{"formula": "Lu4Ag2LiCuS8", "sg": "Cm", "xc": "DFT (PBEsol)", "mean distance from Cu to its 4 nearest neighbours [Å]": 2.348, "mean distance from Li to its 4 nearest neighbours [Å]": 2.403}